[r2SCAN+rVV10] GeI2 on HfNBr: interlayer binding energy = 11.72 meV/Å^2, interlayer separation = 3.628 Å, interlayer dipole step = 0.024 eV
[r2SCAN+rVV10] PtSSe/ZrSeS bilayer: interlayer binding energy = 14.24 meV/Å^2, interlayer separation = 3.386 Å, interlayer dipole step = -0.07 eV